Calculated properties

Compound & Symmetry & Case & Theory & Result \\
\hline
Sr2Ni4Ga3Sn & P-4m2, no. 115 & - & r2SCAN meta-GGA & interband ε2 (0.5 eV) 80; interband ε2 (0.75 eV) 51; interband ε2 (1 eV) 35; interband ε2 (1.25 eV) 26; interband ε2 (1.5 eV) 20; interband ε2 (2 eV) 12 \\
LaAu6In2 & Immm & - & r2SCAN meta-GGA & resistivity times mean free path along worst axis 22.5 ×10⁻¹⁶ Ω m² \\
VO2 & P1 & - & r2SCAN+U & electrons per atom (filled shells, V 3d) 2.9; band centre from the valence band top (filled shells, V 3d) -3.74 eV; electrons per atom (filled shells, O 2p) 4.9; band centre from the valence band top (filled shells, O 2p) -4.18 eV \\
TiPd3Au4 & Immm, no. 71 & - & r2SCAN meta-GGA & theoretical band gap 0.0 eV \\
La2RuRh3Sb4 & P-4m2, no. 115 & - & r2SCAN meta-GGA & colour CIELAB (L*) 74; colour CIELAB (a*) 1; colour CIELAB (b*) 8; colour CIELAB (C*) 8 \\
La2IrAuZn4 & Amm2, no. 38 & 193Ir Mössbauer parameters & r2SCAN meta-GGA & isomer shift against Ir metal (Ir) 0.86 mm/s \\
P2Se & Cm, no. 8 & - & r2SCAN+rVV10 & electron density of states mass 1.0 m_e; effective density of conduction states at 300 K 2.5e+19 per cm³; distance to the next conduction band 0.66 eV; hole mass 0.77 m_e; hole density of states mass 1.1 m_e; effective density of valence states at 300 K 2.9e+19 per cm³ \\
CdSn2F6·6H2O & P-1 & - & r2SCAN+rVV10 & hole mass (at 10° from b) 3.0 m_e; hole mass (at 18° from the normal to the bc plane) 7.2 m_e; hole mass (at 22° from the normal to the ab plane) 15 m_e \\
Hf2Co6B & Fm-3m & - & r2SCAN meta-GGA & net moment 0.3 μB/atom \\
Sr4Au3Al & Pmm2, no. 25 & - & r2SCAN meta-GGA & interband ε2 (3 eV) 5.9; interband ε2 (5 eV) 4.4 \\
CdSbO2Cl & P2_1/m, no. 11 & - & r2SCAN with spin–orbit coupling & valence spin splitting 0.00 meV; valence spin splitting coefficient α 0.00 eV Å; conduction spin splitting 0.00 meV; conduction spin splitting coefficient α 0.00 eV Å \\
MgGa4O7 & C2/c & - & r2SCAN meta-GGA & hole mass (at 24° from the normal to the bc plane) 2.2 m_e; hole mass (at 24° from c) 8.6 m_e; hole mass (along b) 9.0 m_e \\